First-principles data

compound & case & theory & remark & result \\
\hline
hydroxylated (-111) surface of monoclinic HfO2 with terminal and bridging OH coverages of 2.3 and 2.3 nm⁻², respectively & reaction O-H* + Ru(EtCp)2 → O-Ru(EtCp)* + EtCpH (Ru(EtCp)2 = bis(ethylcyclopentadienyl)ruthenium) at a full inhibitor layer of (dimethylamino)trimethylsilane (bound by SiMe3(NMe2) + H* → SiC3H9* + C2H7N; 3.1 per nm²), less one molecule per cell,, 1.31 nm² cell, gas at 10 Pa & transition-state theory on rev-vdW-DF2//r²SCAN+rVV10 & not checked against measurements; the reference layer relaxed to a lower form; with estimated vibrations & Arrhenius activation energy referenced to the adsorbed state at 250 °C 2.10 eV; base-10 logarithm of the unimolecular rate constant from the adsorbed state in s⁻¹ at 250 °C -7.1; base-10 logarithm of the reactive sticking coefficient, 250 °C -24.3 \\
α-cristobalite SiO2(101) with 4.9 NH2 per nm² & reaction Mo(CO)6 → Mo(CO)5* + CO, 1.63 nm² cell, gas at 10 Pa & transition-state theory on ωB97M-V//r²SCAN+rVV10 & r2SCAN+rVV10 missed its lab check on sticking probabilities; the slab has a lower form; the surface is metastable, as it has a lower form & Arrhenius activation energy referenced to the adsorbed state at 250 °C 1.12 eV; base-10 logarithm of the unimolecular rate constant from the adsorbed state in s⁻¹ at 250 °C 1.9; decadic logarithm of the reverse reaction rate constant, k in s⁻¹, at 250 °C 5.1; base-10 logarithm of the reactive sticking coefficient, 250 °C -10.7 \\
clean TiN(100) & reaction Ru(EtCp)2 → C14H17Ru* + H* (by C-H scission, on the surface's metal atoms; Ru(EtCp)2 = bis(ethylcyclopentadienyl)ruthenium) at a full inhibitor layer of methanesulfonic acid (bound by MeSO3H → CH3SO3* + ½ H2; 5.6 per nm²), 1.78 nm² cell, gas at 10 Pa & transition-state theory on rev-vdW-DF2//r²SCAN+rVV10 & not checked against measurements; a surface atom is drawn up, over an unknown barrier; from a constrained structure, not a true saddle; its electronic state is in doubt; with estimated vibrations & Arrhenius activation energy referenced to the adsorbed state at 250 °C 6.68 eV; base-10 logarithm of the unimolecular rate constant from the adsorbed state in s⁻¹ at 250 °C -50.8; base-10 logarithm of the reactive sticking coefficient, 250 °C -64.4 \\
pristine Ru(0001) & reaction Ru(tmm)(CO)3 → Ru(tmm)(CO)2* + CO* (Ru(tmm)(CO)3 = tricarbonyl(trimethylenemethane)ruthenium) at a full inhibitor layer of diethyl sulfide (bound by Et2S → C2H5S* + C2H5*; 2.5 per nm²), 1.57 nm² cell, gas at 10 Pa & transition-state theory on r²SCAN+rVV10 & not checked against measurements; from a constrained structure, not a true saddle; the inhibitors move aside, over an unknown barrier; the top may be a constrained point on the way into the layer; with estimated vibrations & Arrhenius activation energy referenced to the adsorbed state at 250 °C 0.98 eV; log10 of the frequency factor for reaction of the adsorbed molecule in s⁻¹ at 250 °C 12.8; base-10 logarithm of the unimolecular rate constant from the adsorbed state in s⁻¹ at 250 °C 3.4; decadic logarithm of the reverse reaction rate constant, k in s⁻¹, at 250 °C -9.5; base-10 logarithm of the reactive sticking coefficient, 250 °C -8.7 \\
bare W(110) & reaction Hf(OtBu)4 → C16H35HfO4* + H* (by C-H scission; Hf(OtBu)4 = tetrakis(tert-butoxo)hafnium) at a full inhibitor layer of butanethiol (bound by BuSH → C4H9S* + ½ H2; 6.1 per nm²), less one molecule per cell,, 1.48 nm² cell, gas at 10 Pa & transition-state theory on rev-vdW-DF2//r²SCAN+rVV10 & not checked against measurements; the reference layer relaxed to a lower form; with estimated vibrations & Arrhenius activation energy referenced to the adsorbed state at 250 °C 2.91 eV; base-10 logarithm of the unimolecular rate constant from the adsorbed state in s⁻¹ at 250 °C -18.3; decadic logarithm of the reverse reaction rate constant, k in s⁻¹, at 250 °C 7.2; base-10 logarithm of the reactive sticking coefficient, 250 °C -31.9 \\